First-principles data

Calculations on HfTi3O8 (Cm, monoclinic) ((001)-plane biaxial strain: +3.6%) with PBEsol yield a maximum distance from O to its first-shell neighbors of 2.558 Å and an out-of-plane strain normal to (001) of -3.075 %.